Simulation summary

compound, space group, system, method, remark, result
Sn2CdTeS2, Cmcm, -, hybrid DFT (HSE06), -, ΔEf -0.34 eV/atom
TaNbMo2(010), "Cmm2, orthorhombic", 9.2 Å thick film, r²SCAN+SOC, -, E_vac − EF 4.64 eV
Y2IrSi2, "C2/m, monoclinic", -, HISS, -, theoretical E_gap 0.00 eV
Sc4NS, C2/m, "(010) surface, 5.0 Å film", DFT (r2SCAN), -, mean nearest-neighbour distance 2.189 Å; extent of the slab's atomic coordinates along the surface normal 3.989 Å; shortest interatomic contact 2.000 Å
Pt2FeNi2Si2, "C2/m, monoclinic", -, DFT (r2SCAN), -, "Voigt-Reuss-Hill Poisson ratio ν_VRH 0.360; longitudinal acoustic velocity (polycrystalline average) 4.982 km s⁻¹; speed of sound (shear waves, polycrystal) 2.328 km s⁻¹; Debye temperature from elastic constants 334.8 K"
KCuH2, C2/m, "(110) surface, 16.6 Å film", hybrid DFT (HSE06), -, "theoretical direct gap Eg,dir 2.790 eV"
BaSrIr2Rh4In8, "P2/m, monoclinic", -, DFT (r2SCAN), -, cell volume per atom 22.1 Å3/atom
IrNiGe2, Pmc21, "(010) surface, 11.9 Å film", optB86b-vdW, doubtful: it includes the strain energy of another functional's geometry, surface formation energy 2.48 J/m²
V2W(10-10), "P-3m1, trigonal", 3.7 Å thick film, DFT-PBEsol, -, surface formation energy 3.10 J/m²
NiSi2, I4/mmm, "Al substituting for Ni, under -0.75% of biaxial strain in the (001) plane, 1 in 8", DFT-PBEsol, -, a 3.783 Å; cell parameter along the c axis 5.630 Å; mean dopant-site bond length (CN = 8) 2.460 Å; change in average atomic volume 3.358 %
Co2Os2Ga, Cm, -, MACE-MPA-0 (machine-learned potential), -, bulk modulus B 197 GPa
K4HfTi3S8, "R-3m, rhombohedral", -, DFT-PBEsol, -, cell volume per atom 20.2 Å3/atom
Pt4S3Se5, "Cm, monoclinic", -, HSE06+D3, -, average spacing between adjacent layers 5.179 Å
CoPtGe4, "R-3m, rhombohedral", "Ga incorporated on the Pt sublattice, 1-in-4 replacement", DFT-PBEsol, -, substitutional energy 1.78 eV
Cu3AsS4, "P-43m, cubic", "vanadium incorporated on the Cu sublattice, 1-in-12 replacement", hybrid DFT (HSE06), -, DOS within ~0.4 eV of EF 0.171 states/eV per atom
LiSnBr3(010), "P2_1/m, monoclinic", 4.3 Å thick film, HISS, doubtful: it includes the strain energy of another functional's geometry, surface formation energy 0.06 J/m²
MnGaGe, "P4/nmm, tetragonal", "Sn incorporated on the Ge sublattice, 1-in-8 replacement", hybrid DFT (HSE06), -, DOS within ~0.4 eV of EF 0.272 states/eV per atom; spin polarization around the Fermi energy -3.05 %; net spin magnetisation per cell 30.2 Bohr magnetons; max. atomic spin moment ms 4.035 Bohr magnetons
Nb4CrN5(001), "I4/m, tetragonal", 4.3 Å thick film, r²SCAN+rVV10, -, E_vac − EF 2.96 eV
Zr3Pd2Zn7, C2/m, "W substituting for Zr (15-fold site), 1 in 9", DFT (r2SCAN), -, substitutional energy 1.21 eV
Sc6AlN7, "C2/m, monoclinic", -, r²SCAN+D3(BJ), -, cell volume per atom 10.9 Å3/atom
A15 V3Sn, Pm-3n, "Cr substituting for Sn, 1 in 8", DFT (r2SCAN), -, substitutional energy 0.68 eV
Ga2B3P5, "Imm2, orthorhombic", "neutral B vacancy (site 2 of 2), 30-site supercell", r²SCAN+D3(BJ), -, theoretical energy gap between occupied and unoccupied states 0.000 eV
CsCrP2S7, "C2, monoclinic", "Cl incorporated on the S sublattice (site 1 of 4), 1-in-28 replacement", DFT-PBEsol, -, net spin magnetisation per cell 11 Bohr magnetons; max. atomic spin moment ms 2.659 Bohr magnetons
Al2BAs3, "I-4m2, tetragonal", "neutral Al vacancy, 30-site supercell", hybrid DFT (HSE06), -, theoretical energy gap between occupied and unoccupied states 0.000 eV